[HSE06 hybrid DFT] Au2Ga2SSe3 [Cm] (remark: doubtful: it includes the strain energy of another functional's geometry): E_mix (ref. AuGaSe2 and AuGaS2, both I-42m) = 1.963 meV atom⁻¹